Computed values

DFT-HSE06 predicts that interstitial copper in a-Al₄₂.₈₆N₁₄.₂₉O₄₂.₈₆ (site-averaged) (remark: this method missed its lab check in oxides; a learned potential made the glass; only 1 of 6 sites gave a value) has a vertical level position in the gap measured from EV, charge change +2 to +3 of -1.16 eV, an EC − Et, vertical transition +2 → +3 of 5.93 eV, a vertical level position in the gap measured from EV, charge change +1 to 0 of 4.25 eV and an EC − Et, vertical transition +1 → 0 of -0.28 eV.
DFT-HSE06 gives interstitial Ag in amorphous HfSiO4 (mean over sites) (remark: this method missed its lab check; a learned potential made the glass) a vertical level position in the gap measured from EV, charge change 0 to +1 of 2.99 eV, an EC − Et, vertical transition 0 → +1 of 2.94 eV, a vertical level position in the gap measured from EV, charge change 0 to -1 of 5.59 eV, an EC − Et, vertical transition 0 → -1 of 0.36 eV, a vertical level position in the gap measured from EV, charge change -1 to 0 of 2.58 eV and an EC − Et, vertical transition -1 → 0 of 3.37 eV.
DFT-HSE06 predicts that a substitutional chromium impurity at the aluminum site in a-Zr₁₈.₁₈Al₁₈.₁₈O₆₃.₆₄ (site-averaged) (remark: this method missed its lab check; a learned potential made the glass; only 3 of 6 sites gave a value; often inside a band) has a vertical level position in the gap measured from EV, charge change +1 to +2 of -0.24 eV and an EC − Et, vertical transition +1 → +2 of 5.72 eV.
DFT-HSE06 gives interstitial silver in a-La₁₈.₁₈Si₁₈.₁₈O₆₃.₆₄ (site-averaged) (remark: this method missed its lab check; a learned potential made the glass; only 2 of 6 sites gave a value) a vertical level position in the gap measured from EV, charge change +1 to 0 of 5.71 eV and an EC − Et, vertical transition +1 → 0 of 0.34 eV.
DFT-HSE06 predicts that interstitial Au in amorphous Si3N4 (mean over sites) (remark: this method missed its lab check in oxides; a learned potential made the glass; only 3 of 6 sites gave a value) has a vertical level position in the gap measured from EV, charge change +3 to +2 of 0.44 eV and an EC − Et, vertical transition +3 → +2 of 3.72 eV.
DFT-HSE06 gives a substitutional selenium impurity at the oxygen site in a-Hf₁₈.₁₈Si₁₈.₁₈N₁₈.₁₈O₄₅.₄₅ (site-averaged) (remark: this method missed its lab check in oxides; a learned potential made the glass; only 3 of 6 sites gave a value) a vertical level position in the gap measured from EV, charge change -1 to 0 of 3.08 eV and an EC − Et, vertical transition -1 → 0 of 1.43 eV.
DFT-HSE06 predicts that a substitutional chromium impurity at the aluminum site in a-Al₂₅Hf₁₂.₅O₆₂.₅ (site-averaged) (remark: this method missed its lab check; a learned potential made the glass) has a vertical level position in the gap measured from EV, charge change +3 to +2 of 1.93 eV and an EC − Et, vertical transition +3 → +2 of 3.76 eV.
DFT-HSE06 gives a substitutional chromium impurity at the magnesium site in a-Al₂₈.₅₇Mg₁₄.₂₉O₅₇.₁₄ (site-averaged) (remark: this method missed its lab check; a learned potential made the glass) a vertical level position in the gap measured from EV, charge change 0 to +1 of 0.96 eV, an EC − Et, vertical transition 0 → +1 of 4.21 eV, a vertical level position in the gap measured from EV, charge change -1 to 0 of 3.43 eV and an EC − Et, vertical transition -1 → 0 of 1.75 eV.
DFT-HSE06 predicts that interstitial C in amorphous TiO2 (mean over sites) (remark: this method missed its lab check; a learned potential made the glass) has a vertical level position in the gap measured from EV, charge change +2 to +3 of 0.02 eV and an EC − Et, vertical transition +2 → +3 of 4.24 eV.